Calculations on Sn₃S₂SeTe₃ (No. 146) with BEEF-vdW yield a mean atomic volume of 30.9 Å³ per atom.